DFT results

Formula & Case & Theory & Remark & Al-F distance at the transition state (a bond that the reaction forms) [Å] & Fluorine–hydrogen separation in the transition state for the bond that breaks [Å] & TS imaginary frequency (lower bound) [cm-1] \\
\hline
AlN(0001), with three F for every four top Al atoms & etch step *AlF + HF(g) → *AlF-F + H (on 1 N) (HF splitting its H-F bond), site containing one N initially bound to Al atoms 1.91, 1.91, 1.91 and 1.91 Å away, 1.00 nm² slab cell & r2SCAN+rVV10 & the polar slab has an unscreened field; the saddle covers only a later part of the step & 1.81 & 1.09 & 790 \\